MAX-phase Zr2InN (0001)/trirutile MgSb2O6 (001) interface / r²SCAN+rVV10 / minimum atom–atom distance between film and substrate: 2.05 Å / interface dipole (ID): -0.658 eV
fcc Rh (100)/cubic LiCl (100) interface / r²SCAN+rVV10 / minimum atom–atom distance between film and substrate: 2.57 Å / interface dipole (ID): 1.57 eV
Fm-3m Pt(100) on R-3m CdCl2(0001) / r²SCAN+rVV10 / minimum atom–atom distance between film and substrate: 2.78 Å / interface dipole (ID): 0.921 eV
Pm-3n Nb3Ge(111) on P63/mmc BN(0001) / r²SCAN+rVV10 / minimum atom–atom distance between film and substrate: 2.46 Å / interface dipole (ID): 0.645 eV
P-6m2 WC(11-20) on Fd-3m C(111), fit 2 / r²SCAN+rVV10 / minimum atom–atom distance between film and substrate: 1.62 Å
1T'-MoTe2 (001)/cubic MgS (100) interface / r²SCAN+rVV10 / minimum atom–atom distance between film and substrate: 3.52 Å / interface dipole (ID): -0.00950 eV
cubic ZrMo2 (110)/cubic CdF2 (110) interface / r²SCAN+rVV10 / minimum atom–atom distance between film and substrate: 2.05 Å / interface dipole (ID): 0.142 eV
Fddd TiSi2(111) on Pnma CaSnO3(001) / r²SCAN+rVV10 / minimum atom–atom distance between film and substrate: 1.63 Å / interface dipole (ID): 0.603 eV
hexagonal Ta2AlC (0001)/cubic Ge (110) interface, lattice match 2 / r²SCAN+rVV10 / minimum atom–atom distance between film and substrate: 2.56 Å / interface dipole (ID): 0.741 eV
fcc Ac (111)/hexagonal K3Sb (0001) interface / r²SCAN+rVV10 / minimum atom–atom distance between film and substrate: 3.62 Å / interface dipole (ID): 1.75 eV
bcc W (100)/cubic NaF (100) interface, lattice match 2 / r²SCAN+rVV10 / minimum atom–atom distance between film and substrate: 2.22 Å / interface dipole (ID): 2.69 eV
hexagonal TiB2 (10-12)/tetragonal SnO2 (100) interface / r²SCAN+rVV10 / minimum atom–atom distance between film and substrate: 1.38 Å / interface dipole (ID): -2.57 eV
hexagonal NbAu2 (10-10)/cubic CuI (110) interface / r²SCAN+rVV10 / minimum atom–atom distance between film and substrate: 2.50 Å / interface dipole (ID): -0.520 eV
monoclinic Nb6C5 (021)/hexagonal BN (0001) interface / r²SCAN+rVV10 / minimum atom–atom distance between film and substrate: 2.48 Å / interface dipole (ID): 0.710 eV
orthorhombic SrHfO3 (010)/orthorhombic SrBi2Ta2O9 (100) interface / r²SCAN+rVV10 / minimum atom–atom distance between film and substrate: 2.14 Å / interface dipole (ID): -1.10 eV
monoclinic Ta2Se3 (10-1)/rock-salt NaH (100) interface / r²SCAN+rVV10 / minimum atom–atom distance between film and substrate: 1.91 Å / interface dipole (ID): 1.93 eV